Computed values

crystal	case	functional	average Al–O bond length [angstrom]	average Al–C bond length [angstrom]	average Al–N bond length [angstrom]	shortest intermolecular C···H distance [angstrom]	shortest intermolecular H···H distance [angstrom]	shortest intermolecular N···C distance [angstrom]
solid Al2(C2H6NO)2(Et)4 (C2H6NO has SMILES NCC[O-])	molecular solid, space group: P21/c, formula units per primitive cell: 2	rev-vdW-DF2	1.910	2.011	2.154	2.47	2.12	3.42